1. TiSe2 (titanium(IV) selenide), two-dimensional structure: HSE03 calculated bandgap 0.00 eV